1. KMgP3O9 [P-6c2]: r2SCAN electron Frohlich coupling 2.63, electron polaron binding 178 meV, electron polaron mass 0.90 m_e, mean longitudinal polar phonon 65 meV
2. O₁₂Sc₄Zr₃ [#1]: r2SCAN electron Frohlich coupling 5.34, electron polaron binding 442 meV, mean longitudinal polar phonon 76 meV